Simulation summary

SevenNet-l3i5 (machine-learned potential) gives tetragonal Ag₁₂AuIn₃ (No. 123) a formation energy of -0.04 eV per atom.

SCAN+rVV10 predicts that tetragonal ordered LaAs₀.₁₂₅P₀.₃₇₅Sb₀.₅ (No. 139) (remark: doubtful: it includes the strain energy of another functional's geometry) has a formation energy of -1.52 eV per atom.